At the mBEEF level, a neutral H interstitial in Cd4Se3Te (space group Pm) (32-atom cell, from the pure elements) (remark: doubtful: it includes the strain energy of another functional's geometry) shows a formation energy of 2.13 eV.

According to r2SCAN+SOC, a neutral Ba vacancy in BaScAuSe3 (space group P21/m) (24-atom cell, from the pure elements) (remark: doubtful: it includes the strain energy of another functional's geometry) has a formation energy of 5.12 eV.

According to HSE06 hybrid DFT, a neutral Pd-on-Mg antisite defect in Mg3Y3PdCuAl (space group P3) (27-atom cell, chemical potentials of the pure elements) (remark: doubtful: it includes the strain energy of another functional's geometry) has a formation energy of -1.01 eV.

According to r2SCAN meta-GGA, a neutral F vacancy defect (site 2 of 2) in sodium nickel trifluoride (space group Cmcm) (30-atom cell, chemical potentials of the pure elements) (remark: not the ground state) has a formation energy of 5.05 eV.

According to AM05, a neutral Zr vacancy defect in MgZrRhIn (space group F-43m) (32-atom cell, chemical potentials of the pure elements) (remark: doubtful: it includes the strain energy of another functional's geometry) has a formation energy of 0.53 eV.

According to SCAN, a neutral B vacancy (site 3 of 5) in AlB5P4As2 (space group P3m1) (36-atom cell, from the pure elements) (remark: doubtful: it includes the strain energy of another functional's geometry) has a formation energy of 3.53 eV.

At the optB88-vdW level, a neutral Ag vacancy defect (site 1 of 2) in LiAg3I4 (space group I-42m) (32-atom cell, chemical potentials of the pure elements) (remark: doubtful: it includes the strain energy of another functional's geometry) shows a formation energy of 0.67 eV.

According to r2SCAN meta-GGA, a neutral C vacancy defect in Sc4GaC2Sb (space group P-6m2) (32-atom cell, chemical potentials of the pure elements) has a formation energy of 2.00 eV.

At the HSE06 hybrid DFT level, a neutral Se-on-Ge antisite (site 1 of 4) in SnGe4Se3Te2 (space group P1) (30-atom cell, from the pure elements) (remark: doubtful: it includes the strain energy of another functional's geometry) shows a formation energy of 1.50 eV.

At the DFT-LDA level, a neutral Tl-on-Te antisite defect (8-fold site) in Tl5Te3 (space group I4/mcm) (32-atom simulation cell, Tl-rich chemical potentials) (remark: doubtful: it includes the strain energy of another functional's geometry) shows a formation energy of -0.05 eV.

According to r2SCAN meta-GGA, a neutral Ti vacancy defect in Zr2TiSiO8 (space group Cmm2) (48-atom cell, chemical potentials of the pure elements) has a formation energy of 15.07 eV.

According to SevenNet-l3i5 (machine-learned potential), a neutral As vacancy defect in Ba5As2 (space group P-1) (28-atom simulation cell, As-rich chemical potentials) has a formation energy of 2.98 eV.

According to r2SCAN meta-GGA, a neutral Ge vacancy defect (site 1 of 3) in Y2Pt3CuGe4 (space group P-4m2) (30-atom cell, chemical potentials of the pure elements) has a formation energy of 0.81 eV.

According to DFT (PBEsol), a neutral S-on-Pt antisite defect in PtSbS (space group P213) (24-atom cell, chemical potentials of the pure elements) has a formation energy of 2.08 eV.

At the HSE06 hybrid DFT level, a neutral Al-on-In antisite defect (site 2 of 2) in In2Al3BAs6 (space group Cm) (36-atom cell, chemical potentials of the pure elements) (remark: doubtful: it includes the strain energy of another functional's geometry) shows a formation energy of -0.69 eV.

At the r2SCAN+SOC level, a neutral Sr interstitial in SrLaSi4 (space group I-4m2) (30-atom cell, from the pure elements) (remark: doubtful: it includes the strain energy of another functional's geometry) shows a formation energy of 4.90 eV.